formula; symmetry; theory; remark; result
PbAu3Pd4; #139; r2SCAN; -; "colour CIELAB (L*) 81; colour CIELAB (a*) 0.00; colour CIELAB (b*) 5; colour CIELAB (C*) 5"
Ag2Rh3Ca8; #65; r2SCAN; -; resistivity times mean free path along worst axis 49.0 ×10⁻¹⁶ Ω m²
Sc2Rh2Zn; C2/c; r2SCAN; metallic, and in good metals electrons carry most of the heat; "bulk over shear modulus 3.74; longitudinal sound speed 4.72 km/s; transverse sound speed 2.09 km/s; mean sound speed 2.36 km/s; Debye temperature 272 K; minimum lattice thermal conductivity 0.74 W/(m K)"
GaSc3; #71; r2SCAN; -; "interband ε2 (0.5 eV) 43; interband ε2 (0.75 eV) 41; interband ε2 (1 eV) 32; interband ε2 (1.25 eV) 22; interband ε2 (1.5 eV) 19; interband ε2 (2 eV) 18"
CsLaGe2Br8; P-1; r2SCAN+rVV10 shifted to the HSE06 gap; -; "refractive index at 589 nm (at 43° from a) 1.94; refractive index at 589 nm (at 9° from c) 2.04; refractive index at 589 nm (at 42° from b) 2.14"
barite-type CrBaO4; -; r2SCAN; -; "nearest neighbours (Cr–O) 1.63 Å; nearest neighbours (Ba–O) 2.74 Å"
CuMn2; #2; r2SCAN; -; "states at the Fermi level per eV per atom of its element (Mn 3d) 0.30; states at the Fermi level per eV per atom of its element (Cu 3d) 0.055"
NdRuSi3; I4mm; r2SCAN; -; "unscreened plasma energy of free electrons 4.39 eV; least unscreened plasma energy over polarisations 4.00 eV; lowest plasmon 17.02 eV; sunlight absorbed by an opaque piece 43 %; daylight through a 10 nm film 19 %; width of hyperbolic range 0.00 eV"